DFT results

compound  symmetry  system  method  remark  result
BaWSe4  I4_1/amd  -  GGA-PBEsol  doubtful  mean electronic relative permittivity 5.955; long-wavelength refractive index (mean over directions) 2.440
SrAuSn2Si  I4mm  -  PET-OMat-S (machine-learned potential)  -  bulk modulus 57 GPa
In2Ga4SbP5  Cm  -  r²SCAN  -  formation energy -0.36 eV per atom
WSnS2Se2  P-3m1  -  HSE  -  density of states within about 0.2 eV of the Fermi level 0.170 states/eV per atom
TlScF6  R-3  at 15 GPa  HSE06+BSE  -  binding energy of the lowest direct exciton 1.199 eV; energy of the lowest bright exciton 5.382 eV; refractive index at 589 nm with excitons 1.747
La3YBi4  Cmmm  -  HSE  -  theoretical band gap 0.00 eV
monoclinic AlGaO3  C2/m  -  LDA  -  energy of mixing from Ga2O3 and Al2O3 in the C2/m structure 1.671 meV/atom
CsKPdCl4  Pmmm  -1.5% biaxial strain in the (001) plane  GGA-PBEsol  -  theoretical band gap 1.61 eV
BeSe (beryllium selenide)  P4_2/mnm  -  PET-MAD-S 1.6 (machine-learned potential)  -  volume 18.0 Å³ per atom
Al2SeS  P3m1  on the lattice of Ga2SeS  rVV10  -  theoretical band gap 1.16 eV
CaZn3O4  P-4m2  -  BLYP  -  elastic Debye temperature 379.9 K
HfZrRu2As2  P-4m2  -  WC  -  density of states within about 0.2 eV of the Fermi level 1.192 states/eV per atom
cubic Laves phase TiCr2  -  +1.5% biaxial strain in the (001) plane  HSE  -  lowest optical phonon at the zone centre (negative if imaginary) 234.2 cm⁻¹
CTe2 (carbon ditelluride)  Pa-3  -  r²SCAN-L  -  theoretical smallest direct gap 1.484 eV
HfZr5C3N3  P3m1  -  GGA-PBEsol  -  bulk modulus 243 GPa
RbAgS  P6_3/mmc  -  PET-OMat-S+D3(BJ) (machine-learned potential)  -  formation energy -0.70 eV per atom
KYRuH6  F-43m  -  GGA-PBEsol  doubtful  hole mass (harmonic mean over directions) 5.340 m_e
YHfB4  P6/mmm  1 + 1 superlattice  HSE  -  formation energy -0.87 eV per atom
HfTaCd  P4/nmm  on the lattice of HfTaAg  HSE12  -  theoretical band gap 0.00 eV
Rb2HfBr6  I4/m  -  TM  doubtful  formation energy -1.88 eV per atom
LaRhGe  P-6m2  -  PET-OMat-S (machine-learned potential)  -  bulk modulus 86 GPa
LaPdIrGe2  I-4m2  -  LAK  -  density of states within about 0.2 eV of the Fermi level 0.736 states/eV per atom
HfTiAu2  P4mm  -2.25% biaxial strain in the (001) plane  optB88-vdW  -  volume 18.0 Å³ per atom
L12 NbRu3  -  -2.4% biaxial strain in the (111) plane  LDA  without LO-TO splitting  highest zone-center phonon frequency 248 cm⁻¹